Computed values

one Ar atom on free-standing monolayer h-BN with a 16-atom hole (four rings, fused as in pyrene) whose 10 rim atoms each carry one H, the relaxed defect's two sides differ, and one is called the upper / HSE06-D3(BJ) on r2SCAN+rVV10 geometries (remark: r2SCAN+rVV10 missed its lab check on the few such cases measured) / adsorption energy (in its physisorption well on the way in from above, negative if bound) -0.117 eV
one Ar atom on free-standing monolayer 1H-MoSe2 with O in place of one Se of the upper face / r2SCAN+rVV10 (remark: r2SCAN+rVV10 missed its lab check on the few such cases measured) / adsorption energy (in its physisorption well on the upper side, negative if bound) -0.160 eV / adsorption energy (in its physisorption well on the way out below, negative if bound) -0.089 eV
(111)A-oriented GaAs with a clean 2×2 surface, reaction GaCl(g) → GaCl* (adsorption of a growth species), slab model with a 1.66 nm² lateral cell / rev-vdW-DF2//r2SCAN+rVV10 (remark: not checked against measurements) / adsorption energy (negative if bound) 0.51 eV
P adsorbed on Al-terminated NiAl(100), 1.5 P/nm², most stable site / BEEF-vdW on rescaled rev-vdW-DF2 geometries (remark: the same calculation in rev-vdW-DF2 missed its lab check on pure metals; the clean slab may be magnetic) / adsorption energy (P taken from gaseous PH3 minus 3/2 H2, negative if exothermic) -1.95 eV
one CO2 molecule on freestanding h-BN monolayer with a 13-atom hole formed by removing the three rings about one B, its 9 dangling-bond rim atoms each capped by one H / HSE06-D3(BJ) on r2SCAN+rVV10 geometries (remark: r2SCAN+rVV10 missed its lab check on the few such cases measured) / adsorption energy (in its physisorption well, negative if bound) -0.213 eV
F_ad on the (10-11) face of Ru, 1.5 F/nm², most stable site / r2SCAN+rVV10 on rescaled rev-vdW-DF2 geometries (remark: the same calculation in rev-vdW-DF2 missed its lab check on pure metals) / adsorption energy (F taken from gaseous HF minus ½ H2, negative if exothermic) -0.77 eV
atomic Cl on the Si/Ti-terminated C54-TiSi2(131) surface, axes a < b < c, 1.4 Cl atoms/nm², most stable site / r2SCAN+rVV10 on rescaled rev-vdW-DF2 geometries (remark: the same calculation in rev-vdW-DF2 missed its lab check on pure metals) / adsorption energy (Cl taken from gaseous HCl minus ½ H2, negative if exothermic) -2.08 eV
one O2 molecule on free-standing graphene with an N_4V_2 defect (a divacancy whose 4 rim atoms are N) / r2SCAN+rVV10 (remark: r2SCAN+rVV10 missed its lab check on the few such cases measured; the molecule can also react with the sheet) / adsorption energy (in its physisorption well, negative if bound) -0.161 eV
atomic O on the N-terminated ε-TaN(10-11) surface, 1.2 O/nm², most stable site / RPBE on rescaled rev-vdW-DF2 geometries (remark: the same calculation in rev-vdW-DF2 missed its lab check on pure metals) / adsorption energy (O taken from gaseous H2O minus H2, negative if exothermic) -1.96 eV